First-principles data

Q: What does SOGGA give for a (1 0 0) slab of Nb$_5$Ta$_4$ [I4/mmm] (19.7-Å-thick slab)?
A: The electronic DOS in a window of about ±0.2 eV centered on the Fermi energy is 1.083 states/eV per atom.

Q: What does BEEF-vdW give for NZr$_2$ [I4$_1$/amd]?
A: The electronic DOS in a window of about ±0.2 eV centered on the Fermi energy is 0.428 states/eV per atom.

Task: estimate the DFT (PBEsol) result for a (10-10) slab of IrPt$_2$ [P-3m1] (16.7-Å-thick slab).
Answer: electronic DOS in a window of about ±0.2 eV centered on the Fermi energy 1.467 states/eV per atom

Q: What does HSE06 hybrid DFT give for a (11-20) slab of HgMnSe$_2$ [R-3m] (5.0-Å-thick slab)?
A: The electronic DOS in a window of about ±0.2 eV centered on the Fermi energy is 0.194 states/eV per atom, the spin polarization P close to the Fermi level is 91.43 % and the maximum site-projected spin moment is 4.010 μB.